Calculated properties

Calculations on the gas-phase reaction SiH2(NHtBu)2 + NH3 → SiH(NH2)(NHtBu)2 + H2 with transition-state theory on ωB97M-V//PBE0-D3(BJ) (remark: not checked against measurements; the barrier from the reactants' complex may be much higher) yield a log10 of the rate per molecule in s⁻¹ under 100 Pa of the co-reactant (200 °C) of -13.5, a log10 of the rate per molecule in s⁻¹ under 100 Pa of the co-reactant (300 °C) of -10.9 and a log10 of the rate per molecule in s⁻¹ under 100 Pa of the co-reactant (400 °C) of -9.0. With ωB97M(2)//PBE0-D3(BJ), we obtain for the gas-phase reaction [Sc(SiH3)3]2 → 2 Sc(SiH3)3 (remark: not checked against measurements) a dissociation enthalpy at 298 K of 372.0 kJ/mol. With r2SCAN+rVV10, we obtain for the reaction Al* + 3 HCl(g) + NH3(g) → Al vacancy holding 3 H + AlCl3(NH3)(g) at a top Al atom (originally bonded to 3 O) on clean surface of amorphous Al2O3 (simulation cell with a 1.11 nm² cross-section parallel to the surface) (remark: not checked against measurements; one patch of a glass that a learned potential made) an overall reaction energy per atom removed of -3.83 eV. With HISS, we obtain for V_O in amorphous In-Ga-O (In:Ga = 1:5 at. ratio) (180-atom supercell, sample 8) (remark: a learned potential made the glass; not checked against measurements) a long-range migration barrier from the deepest site (charge +2) of 1.60 eV. Calculations on interstitial H near the interface of SiO2 on Si(001) under 1.5% biaxial tension (depth 8.2 Å in Si (interface 1), bonded to 2 Si in charge state +1 and to 1 Si in charge state -1) with HSE06 (remark: one site in one model; this method missed its lab check; includes rebonding) yield a mass-weighted displacement ΔQ between the charge states (+1/-1) of 4.9 amu^½ Å. Calculations on a Zn atom (neighbours O at 1.93, 1.96, 1.96 and 2.11 Å; nearest metal Ga at 2.93 Å) in amorphous InGaZnO4 of low density (5.24 g/cm³) (defect-free, quenched sample 8) with LAK ΔSCF on r2SCAN geometries (remark: not checked against measurements; a learned potential made the glass) yield a core-level Zn 2p binding-energy shift (relative to its element's mean in the defect-free film) of 0.03 eV. With HSE06-D3(BJ)//r2SCAN+rVV10, we obtain for the reaction H2Se(g) → SeH* + H* (dissociative adsorption) at two bonded surface atoms (bare Si and bare Si) on otherwise H-covered Si(110) (1.25 nm² cell) (remark: r2SCAN+rVV10 missed its lab check on barriers) an activation barrier (from the adsorbed state) of 0.07 eV, a transition-state energy (relative to the separated reactants) of -0.90 eV and a reverse barrier of 2.04 eV. With RPBE, we obtain for Ta migration by the vacancy mechanism in fcc Ir in Fm-3m (path: the lowest for long-range travel, on Ir's site, paired with a vacancy of Ir) a migration barrier of 2.45 eV. Calculations on one impact of a neutral 35 eV Ar atom on bare W(110) (incident along the normal, aimed at a point 0.1 Å from the highest W atom, on a line that passes 0.10 Å from W at the top and 1.48 Å from W 2.1 Å below the top, slab at 0 K) with PBEsol molecular dynamics (remark: not checked against measurements; one trajectory, not a mean) yield a number of the slab's bonds left broken of 0.00. With PBEsol on r2SCAN+rVV10 geometries, we obtain for an Al_Zr–V_O pair at the 180° domain wall lying in the (100) plane of the polar o-phase (Pca2₁) of ZrO2 (with the tetragonal pattern reversed and the polar layers in register, charge +1, defect at (0, 0, 0) and (-0.25, -0.25, 0.25) of the non-polar parent's cell, 3-fold O site, one defect per 51 Å² of wall) (remark: not checked against measurements; the wall slides freely from some places; uncorrected for its images' field, which can attract the wall) a binding energy to the wall (positive if they attract) of 0.635 eV. Calculations on CH3C(O)OOH + Ge(SiH3)2(OSiH3)2 → CH3COOH + Ge(SiH3)(OSiH3)3 (in water) (1 M in pure H2O, no dissociation, no explicit solvent waters) with r2SCAN-D4/SMD//B3LYP-D4 (remark: checked against only a few measurements) yield a Gibbs energy of reaction at 25 °C of -441.3 kJ/mol. Calculations on the decomposition of NH3* to NH2* + H* over Mo(110) in the presence of coadsorbed cyclopentadienyl (Cp) at 2.3 nm⁻² (1.75 nm² of surface per periodic cell) with r2SCAN+rVV10//rev-vdW-DF2 (remark: the same calculation in rev-vdW-DF2 missed its lab check on clean surfaces' barriers; the clean surface's cell may differ in width) yield an energy of the transition state less that on the clean surface, both relative to the gas of 0.20 eV. With r2SCAN with HSE06 band edges, we obtain for a Ce substitutional on Zr in monoclinic HfZrO4 (HZO) in P2_1, No. 4 (ordered alloy, at the chemical-potential limit that minimizes the defect formation energy, μ_Ce = -8.97 eV and μ_Zr = -9.04 eV referenced to the elements) (remark: not checked against measurements) a formation energy with Fermi level at valence band top (charge 0) of 0.65 eV, a formation energy with Fermi level at valence band top (charge -1) of 4.32 eV and a formation energy with Fermi level in mid gap of 0.65 eV. With r2SCAN+rVV10, we obtain for an I atom (bonded to 3 Co of the surface) of reacted EtI (split into C2H5 (on Co) and I (on Co)) on clean Co(0001) surface (areal coverage of 1.19 per square nanometer) (remark: other products may be lower) a shortest bond length I-Co (to the surface) of 2.63 Å, a longest bond length I-Co (to the surface) of 2.65 Å and a height above the adsorbate-free surface's top heavy atom of 2.2 Å. With HSE06 on r2SCAN+rVV10 geometries, we obtain for a 5-layer stack of BN in Ab Bc Ab Ba Cb stacking (atomic planes listed from the bottom, A/B/C for anions and a/b/c for cations) (remark: not checked against measurements) a valence band maximum relative to the vacuum above (at K) of -6.624 eV, a share of the valence band maximum on layer 1 from the bottom of 0.00 %, a share of the valence band maximum on layer 2 from the bottom of 0.00 %, a share of the valence band maximum on layer 3 from the bottom of 0.00 %, a share of the valence band maximum on layer 4 from the bottom of 0.00 % and a share of the valence band maximum on layer 5 from the bottom of 100 %. With transition-state theory on rev-vdW-DF2//r2SCAN+rVV10, we obtain for the reaction Ru(tmm)(CO)3 → Ru(tmm)(CO)2* + CO* (Ru(tmm)(CO)3 = tricarbonyl(trimethylenemethane)ruthenium) at a full inhibitor layer of methanesulfonic acid (bound by MeSO3H → CH3SO3* + ½ H2; 5.7 per nm²), less one molecule per cell, on clean Ru(0001) surface (10 Pa gas pressure, 1.57 nm² cell) (remark: not checked against measurements; a structure isn't fully relaxed; a surface atom is drawn up, over an unknown barrier; from a constrained structure, not a true saddle; the inhibitors move aside, over an unknown barrier; with estimated vibrations) a log10 of the rate constant of the reaction from the adsorbed state in s⁻¹ (250 °C) of -26.0. Calculations on a shorted capacitor of tetragonal (P4mm) BaTiO3 (001) between SrO-ended SrRuO3(001) electrodes (17 cation planes thick, ending in TiO2, at -1% biaxial strain, cubic perovskite SrRuO3 strained to fit the film, abrupt single-domain model) with RPBE on r2SCAN+rVV10 geometries (remark: the same calculation in r2SCAN+rVV10 missed its lab check; sensitive to spin; a band edge is near the Fermi level in r2SCAN+rVV10, so carriers may spill into the film; includes any change in the interface's bonding) yield a change in the electron barrier on polarization switching (pointing away from the electrode minus toward it) of 0.92 eV. With harmonic transition-state theory on optB88-vdW//rev-vdW-DF2, we obtain for the reaction NH3* + O* → NH2* + OH* on Si-terminated tetragonal MoSi2(112) (remark: the same calculation in rev-vdW-DF2 missed its lab check on barriers; the surface itself rearranges; the barrier may be too low, as DFT didn't follow the whole path; a lower minimum lies just before the saddle) a log10 of the forward rate constant in s⁻¹ (200 °C, per site at unit coverages) of 10.8, a log10 of the forward rate constant in s⁻¹ (300 °C, per site at unit coverages) of 11.0 and a log10 of the forward rate constant in s⁻¹ (400 °C, per site at unit coverages) of 11.1. Calculations on the reaction SiH4(g) + Cl* → H* + SiH3Cl(g) (exchange with a surface group; the two bonds swap partners) at a surface Ge atom next to Si on Cl-covered Si(001)-2×1 (2.36 nm² cell) with ωB97M-V//r2SCAN+rVV10 (remark: not checked against measurements; other bonds change too) yield an activation barrier (from the adsorbed state) of 1.36 eV, a transition-state energy (relative to the separated reactants) of 1.20 eV and a reverse barrier (from the adsorbed products) of 1.53 eV. With r²SCAN, we obtain for the metal atom (of those within 4 Å) whose 1s level changes most at an O vacancy (charge +2) in amorphous 1:2:1 indium-gallium-zinc oxide (remark: such values missed their lab check; a learned potential made the glass; some sites include a lasting rearrangement of the glass) a size of the quadrupole coupling C_Q of ⁷¹Ga (highest of 7 sites where that is Ga) of 51.5 MHz and a scatter (1σ) of the size of the quadrupole coupling C_Q of ⁷¹Ga (over 7 sites where that is Ga) of 15.4 MHz. Calculations on the aqueous cleavage of the Si-N bond of SiF2-NH in the ring SiF2NH(SiH2NH)2 (a cluster model of silicon nitride) by HF with H3O⁺ (3 more waters included explicitly, 1 mol dm⁻³ etchant with its components already associated, proceeds associatively) with r2SCAN-D4/SMD//B3LYP-D4 (remark: this method missed its lab check; in ωB97M-V/SMD it lies below a neighboring minimum, so is no barrier from that side) yield a Gibbs energy of the first transition state relative to the separated reactants (Si-F forms and H transfer, 25 °C) of 31.5 kJ/mol. Calculations on interstitial O adjacent to interstitial O in alpha-quartz silicon dioxide in P3_221, No. 154 (charge +1, spin 1/2, about C2 symmetry, nucleus: O with 2 Si at 1.64 Å, 2.08 Å from the atom with the most spin, mean of 2 alike) with DD-PBE0 on HSE06 geometries yield an isotropic ¹⁷O hyperfine coupling a of 3.42 MHz, an axial ¹⁷O hyperfine coupling b (A∥ = a + 2b) of 3.36 MHz and a net spin on the atom (in its Voronoi cell) of -0.020 electrons. With r2SCAN+rVV10, we obtain for t-KNbO3(001) (space group P4mm) between Ru-terminated RuAl(001) electrodes in short circuit (film: 17 cation layers, termination: KO, electrodes: RuAl (CsCl prototype) strained to the film, model: abrupt single-domain) (remark: not checked against measurements; the electrode is strained by up to 5.8%; sensitive to the k-mesh; carriers spilled into the film in r2SCAN+rVV10, so barriers and fields reflect a pinned band edge, not the interface) an electric displacement field in the film's middle of 32.7 μC/cm². Calculations on Cr on In's site in bixbyite In2O3 in Ia-3 (C2-symmetric In site, charge +1, 2 unpaired electrons, no free-carrier scattering, 1e20 defects/cm³) with PBEsol (partly with r2SCAN force constants) + T-matrix and Boltzmann transport (remark: the same calculation in r2SCAN missed its lab check on dopants that give free carriers; the defect's scattering is probably a little low; leaves out scattering by the defect's spin or reorientation) yield a lattice thermal conductivity at 300 K (free paths limited by boundaries to 20 nm) of 3.38 W/(m K), a lattice thermal conductivity at 300 K (free paths limited by boundaries to 100 nm) of 5.62 W/(m K) and a lattice thermal conductivity at 300 K (free paths limited by boundaries to 1000 nm) of 9.48 W/(m K). With HSE06 on r2SCAN+rVV10 geometries, we obtain for boron-doped AlN, hexagonal BN-like polymorph with planarity enforced, 8.33% cation-site doping (cell and ions relaxed to zero stress, single Al44B4N48 SQS cell) (remark: not checked against measurements) a highest filled level relative to the wurtzite phase's (aligned at the anions) of 1.30 eV and a lowest empty level relative to the wurtzite phase's (aligned at the anions) of 0.01 eV. Calculations on C on Si's site in TiSi2 in Fddd (with a the shortest axis and c the longest) with RPBE + defect scattering theory (remark: not checked against measurements; another form has nearly the same energy) yield a residual resistivity in the dilute limit (averaged over directions) of 7.66 μΩ cm per at.%. With optB88-vdW//rev-vdW-DF2, we obtain for Si3H8* → SiH3SiHSiH3* + H* on Si-terminated TiSi(210) (b < c < a) (remark: the same calculation in rev-vdW-DF2 missed its lab check; an adsorbate has partly split; it probably has a faster way to split) an activation barrier from the adsorbed reactant of 0.67 eV. With one-shot HSE06 on r2SCAN+rVV10 orbitals and geometries, we obtain for an unsupported 8-cation-layer ZrO2 (100) slab cleaved from the tetragonal P42/nmc phase (Miller indices referred to a 3.6 × 3.6 × 5.2 Å cell, 5 H2O adsorbed per 37 Å² surface cell on each side) (remark: not checked against measurements; some molecules are loosely bound and turn easily; sensitive to the arrangement of H; the k-mesh can miss a band edge) an electron affinity (from the bulk band edge, mean of both faces) of 1.02 eV. Calculations on an interstitial H2 molecule in 3:2:1 amorphous In-Ga-Zn oxide (ratio In:Ga:Zn) (mean over sites next to voids) with HISS (remark: a learned potential made the glass; not checked against measurements) yield a lowest single-hop barrier (charge 0, from H2 to one H on metal and a hydroxyl) of 0.63 eV and a lowest single-hop barrier (charge 0, H2 moves to another place) of 1.05 eV. With HSE06, we obtain for an O vacancy with added 2 H near the interface of amorphous Al2O3 on bixbyite In2O3(001) (5.2 Å into the amorphous Al2O3 from interface 1) (remark: one site in one model; the passivant doesn't stay bonded at the defect) a net spin moment (charge state +4) of 0.00 μB. Calculations on gaseous RuBr4⁻ (quartet, anion of: ruthenium tetrabromide) with PBE0-D3(BJ)//ωB97X-D3(BJ) (remark: a ground state's spin is unsure) yield an electronic energy of the sextet relative to the quartet of -0.01 eV and an electronic energy of the doublet relative to the quartet of 0.36 eV. With HSE06, we obtain for O vacancy near the amorphous Al2O3/amorphous InGaZn4O7 interface (3.0 Å from interface 2 in a-Al2O3, coordinated by 3 Al) (remark: one site in one model; one charge is only metastable; includes a wider rearrangement of the stack; not converged with the cell's size; a lower structure may be missing; this method missed its lab check) a transition level above valence band of amorphous Al2O3 (+2/0) of 3.15 eV and a transition level below conduction band of amorphous Al2O3 (+2/0) of 2.29 eV.